* ordered GeS0.375Se0.625 (space group No. 6), As(S) (site 2 of 3), 1 in 6: PET-OMat-S (machine-learned potential) (remark: doubtful: it includes the strain energy of another functional's geometry) energy of substitution 1.19 eV
* ordered Cd0.375Hg0.125Zn0.5S (space group No. 6), In(Cd) (site 3 of 3), 1 in 6: r2SCAN meta-GGA energy of substitution 0.95 eV